First-principles data

With DD-PBE0 on HSE06 geometries, we obtain for interstitial Mn in zinc-blende SiGe [F-43m] (an ordered alloy, charge +1, spin 2, about C3v symmetry, nucleus: Mn with 4 Si at 2.40 to 2.52 Å and 6 Ge at 2.81 to 2.83 Å, part of the defect and with the most spin) a net spin on the atom (in its Voronoi cell) of 3.515 electrons.